Simulation summary

low-density a-InGaZnO₄ model with ρ = 5.53 g·cm⁻³, Ga atom (bonded to 4 O; 3.79 Å from the defect) at interstitial H (charge -1; as H on metal; nearest metals Zn at 1.7 Å, In at 1.9 Å, Ga at 3.1 Å, Ga at 3.4 Å and Zn at 3.4 Å) | HSE06 on r2SCAN geometries (remark: such values missed their lab check; a learned potential made the glass; usually not the lowest form at this charge) | C_Q (e²qQ/h) of ⁷¹Ga: -24.3 MHz